Simulation summary

When the O3 adsorbate on Rh(211) precovered with ethylcyclopentadienyl at an areal density of 1.7 nm⁻² (1.78 nm² of surface per periodic cell) is calculated with rev-vdW-DF2 (remark: includes a transfer of charge that depends on the cell, and is probably overstated; an adsorbed state may be short-lived; only a state on top of the layer, and a chemisorbed one may have been missed; it may split as it lands), the adsorbate net charge from Bader charge analysis is -0.48 e, the ΔΦ_ads is 0.79 eV and the top harmonic vibrational frequency of the adsorbed species is 1035 1/cm. We ran rev-vdW-DF2 on CH3CHI on MeCp-covered Ir(111) (MeCp coverage 1.9 nm⁻²) (1.61 nm² of surface per periodic cell) and found that its adsorbate net charge from Bader charge analysis is -0.10 e, its ΔΦ_ads is -0.14 eV and its top harmonic vibrational frequency of the adsorbed species is 2983 1/cm. We ran r2SCAN+rVV10 on Hf(NMe2)4 adsorbed on hydroxylated monoclinic ZrO2(001), with 7.5 bridging OH per nm² (molecular adsorbate, areal density 0.93 nm⁻²) (remark: at best metastable, as a reacted form is lower in r2SCAN+rVV10) and found that its Q_Bader(adsorbate), net is 0.11 e and its E_vac(after adsorption) − E_vac(before adsorption) is -0.52 eV. When adsorbed CH3N(CH3)CH2CHNCH2 on Al-terminated NiAl(100) is calculated with rev-vdW-DF2, the adsorbate net charge from Bader charge analysis is -2.05 e, the adsorbate-induced work function change, one adsorbate per 1.0 nm² is -0.91 eV and the top harmonic vibrational frequency of the adsorbed species is 3022 1/cm. When SiH3SiH2 adsorbed on the CO-precovered (3.4 nm⁻²), Co/Si-terminated CoSi(100) surface (1.17 nm² of surface per periodic cell) is calculated with rev-vdW-DF2, the adsorbate net charge from Bader charge analysis is 0.12 e, the ΔΦ_ads is -0.08 eV and the top harmonic vibrational frequency of the adsorbed species is 2119 1/cm. We ran rev-vdW-DF2 on CH3CH(CH3)OH* on CO-precovered Ru(0001), 9.8 CO nm⁻² (1.02 nm² of surface per periodic cell) and found that its adsorbate net charge from Bader charge analysis is 0.15 e, its ΔΦ_ads is -0.84 eV and its top harmonic vibrational frequency of the adsorbed species is 3501 1/cm. We ran rev-vdW-DF2 on adsorbed Si3H8 on Si-terminated NbSi2(10-12) carrying 6.5 pre-adsorbed Br per nm² (1.53 nm² of surface per periodic cell) (remark: the surface itself rearranges; an adsorbed state may be short-lived) and found that its adsorbate net charge from Bader charge analysis is 0.00 e, its ΔΦ_ads is -0.03 eV and its top harmonic vibrational frequency of the adsorbed species is 2161 1/cm. When N2 adsorbed on the (110) face of molybdenum with an existing adlayer of 2.3 acac/nm² (1.75 nm² cell, acac: acetylacetonate) is calculated with rev-vdW-DF2 (remark: the layer rearranges into a higher form than its reference, and a lower one may exist; the layer has a lower arrangement that the search missed), the adsorbate net charge from Bader charge analysis is -1.43 e, the ΔΦ_ads is -0.02 eV and the top harmonic vibrational frequency of the adsorbed species is 1089 1/cm.